Calculated properties

Compound  Symmetry  Case  Method  Remark  Result
gas-phase reaction BH3 → BH + H2  -  -  RPBE//ωB97M-V  the same calculation in ωB97M-V missed its lab check on main-group barriers; the saddle lies below the separated products  activation enthalpy at 298 K (one step) 340.2 kJ mol⁻¹
Mg-doped polar orthorhombic HfO2 (Pca2₁) with Mg on 6.25% of cation sites and charge-compensating vacancies on 3.12% of O sites  -  one Hf30Mg2O62 quasi-random supercell as a single-domain (001) film, equibiaxial strain of 0%, Voigt axes set with 1 on the long axis and 3 on the polarization vector counted from the fluorite structure  LDA  not checked against measurements  stiffness matrix element C11 382 GPa; stiffness matrix element C22 394 GPa; stiffness matrix element C33 403 GPa; stiffness matrix element C23 139 GPa; stiffness matrix element C13 125 GPa; stiffness matrix element C12 158 GPa
gaseous CF2=CH  -  name: 2,2-difluorovinyl radical  ωB97M-V//ωB97X-D3(BJ)  a ground state's spin is unsure  ΔE_relax (cation, neutral geometry → cation geometry) -0.45 eV
gas-phase dissociative electron attachment e⁻ + PH2(OSiMe3) → PH2 + OSiMe3⁻  -  -  B2GP-PLYP-D3(BJ)//ωB97X-D3(BJ)  not checked against measurements  0 K thermochemical threshold energy 1.01 eV
monoclinic ZrO2  P21/c  Os on Zr's site, net spin 3 μB at charge +1 and 2 μB at charge 0  HSE06 + one-dimensional multiphonon theory  the host also self-traps holes; other routes probably dominate; such values missed their lab check badly, and real capture can be far faster  σp(T = 300 K) for direct multiphonon capture of a hole at a defect of charge 0 3.8e-24 cm²; σp(T = 450 K) for direct multiphonon capture of a hole at a defect of charge 0 3.1e-23 cm²; direct multiphonon hole capture coefficient at 300 K for the defect in charge state 0 2.4e-17 cm³/s; activation energy of the hole capture cross section near 300 K for charge state 0 0.10 eV
the reaction Al(CH3)3Cl* + Cu* → Al(CH3)2Cl* + Cu(CH3)* on Al-terminated θ-CuAl2(001)  -  -  harmonic transition-state theory on optB88-vdW//rev-vdW-DF2  the same calculation in rev-vdW-DF2 missed its lab check on barriers; the surface itself rearranges; the saddle is only one stage's, and another may be higher; DFT didn't follow the whole path  log10(kf/s⁻¹) at 200 °C, per site at unit coverages 9.5; log10(kf/s⁻¹) at 300 °C, per site at unit coverages 10.1; log10(kf/s⁻¹) at 400 °C, per site at unit coverages 10.6
the reaction AlHF* → AlF* + H* on Mo(110)  -  -  harmonic transition-state theory on optB88-vdW//rev-vdW-DF2  the same calculation in rev-vdW-DF2 missed its lab check on barriers  log₁₀(k_−1/s⁻¹), reverse step, per site with θ = 1 for each reacting adsorbate, T = 300 °C 10.5
α-cristobalite SiO2(101) with 4.9 single silanols per nm²  -  etch step (*O)3SiBr + HF(g) → (*O)2SiBrF + *OH (HF breaking the Si-O back bond), 1.63 nm² cell  HSE06-D3(BJ)//r²SCAN+rVV10  r2SCAN+rVV10 missed its lab check on barriers  intrinsic activation barrier (referenced to the adsorbed reactants) 1.64 eV; ETS (relative to separated reactants) 1.06 eV; activation energy of the reverse reaction 0.30 eV; largest energy rise from any state to a later one on the reaction profile (overall barrier) 1.64 eV